DFT results

According to DFT-PBEsol, Va_Si⁰ in Cs2ZnSi in Cmcm (32-atom supercell, elemental reference states) (remark: doubtful) has a defect formation energy of 1.55 eV.
At the DFT (r2SCAN) level, Va_O⁰ (next to 1 Mn and 2 Ti) in TiMnO4 in P2_1/c (36-atom supercell, elemental reference states) shows a defect formation energy of 3.68 eV.
According to DFT-PBEsol, a neutral Ta vacancy in TaNb2N3 in Imm2 (24-atom cell, from the pure elements) has a defect formation energy of 4.07 eV.
According to MS1, a neutral Li interstitial in NbW3Se6Te2 in Pm (24-atom cell, from the pure elements) (remark: doubtful: it includes the strain energy of another functional's geometry) has a defect formation energy of -1.14 eV.
At the DFT-PBEsol level, Va_Se⁰ in HgGa2Se2Te2 in C2 (35-atom supercell, elemental reference states) shows a defect formation energy of 2.08 eV.
At the DFT-PBEsol level, a neutral F vacancy (site 1 of 3) in InCrGaF6 in C2 (27-atom cell, from the pure elements) shows a defect formation energy of 3.74 eV.
According to DFT (r2SCAN), Mn_Pt⁰ (5-fold site) in Ba2MnPt3Sn4 in P-4m2 (30-atom supercell, elemental reference states) has a defect formation energy of 1.58 eV.
According to PET-MAD-S 1.6 (machine-learned potential), Sn_Ge⁰ (site 5 of 7) in SnGe11 in Pmm2 (supercell of 24 atoms, under germanium-rich conditions) has a defect formation energy of -0.06 eV.
At the hybrid DFT (HSE06) level, Va_Nb⁰ in Nb2Cr3Co in R-3m (24-atom supercell, elemental reference states) (remark: doubtful: it includes the strain energy of another functional's geometry) shows a defect formation energy of 3.67 eV.
According to DFT-PBEsol, Cu_i⁰ in La5YSb6 in C2/m (36-atom supercell, elemental reference states) has a defect formation energy of -0.07 eV.
According to MS1, In_Sb⁰ (site 3 of 7) in InGa6Sb7 in R3m (42-atom supercell, elemental reference states) (remark: doubtful: it includes the strain energy of another functional's geometry) has a defect formation energy of 1.20 eV.
According to MACE-MPA-0 (machine-learned potential), a neutral Y-on-Sb antisite in K2YSbS4 in P2/m (32-atom cell, from the pure elements) has a defect formation energy of -4.83 eV.
According to hybrid DFT (HSE06), B_i⁰ in NiSb2 in Pa-3 (supercell of 24 atoms, under nickel-rich conditions) (remark: doubtful: it includes the strain energy of another functional's geometry) has a defect formation energy of 1.86 eV.
At the DFT-PBEsol level, a neutral Sb-on-Cd antisite in Ca2CdSbBi in Cmc21 (30-atom cell, from the pure elements) shows a defect formation energy of 1.48 eV.
At the r2SCAN+rVV10 level, a neutral S vacancy in CsCu3S2 in P-3m1 (36-atom cell, from the pure elements) shows a defect formation energy of 3.38 eV.
According to DFT-PBEsol, Va_Si⁰ (site 1 of 4) in Ge5Si2 in Cm (supercell of 42 atoms, under germanium-rich conditions) (remark: doubtful) has a defect formation energy of 2.62 eV.
At the DFT-PBEsol level, Va_La⁰ in LaPdGa in P-6m2 (36-atom supercell, elemental reference states) (remark: doubtful) shows a defect formation energy of 3.61 eV.
At the SCAN+rVV10 level, Va_Ce⁰ in CePd2Ge2 in I4/mmm (25-atom supercell, elemental reference states) (remark: doubtful: it includes the strain energy of another functional's geometry) shows a defect formation energy of 4.55 eV.
At the DFT (LDA) level, Va_Ge⁰ (site 2 of 6) in Sn2Si5CGe6 in P1 (28-atom supercell, elemental reference states) (remark: doubtful: it includes the strain energy of another functional's geometry) shows a defect formation energy of 1.63 eV.
According to r2SCAN+rVV10, Au_Ni⁰ (site 1 of 2) in Ni2AuCu in I-4m2 (32-atom supercell, elemental reference states) (remark: doubtful: it includes the strain energy of another functional's geometry) has a defect formation energy of 0.07 eV.
At the DFT (r2SCAN) level, Va_P⁰ (next to 3 Al and 1 Ga) in GaAl2P3 in P6_3mc (36-atom supercell, elemental reference states) shows a defect formation energy of 4.58 eV.
According to SevenNet-0 (machine-learned potential), Mn_Co⁰ in TiMnCoSn in F-43m (32-atom supercell, elemental reference states) has a defect formation energy of -0.05 eV.
At the r2SCAN+rVV10 level, Va_Ti⁰ (site 8 of 8) in Ti2PtNiGe2 in Pm (48-atom supercell, elemental reference states) shows a defect formation energy of 4.92 eV.
According to PET-MAD-S 1.6 (machine-learned potential), Va_Al⁰ in Ta2WAl in P4/mmm (32-atom supercell, elemental reference states) has a defect formation energy of 2.49 eV.